Simulation summary

1. C22H10Cl4N2 [P-1], under an applied pressure of 6 GPa: BEEF-vdW mean electron effective mass 1.28 m_e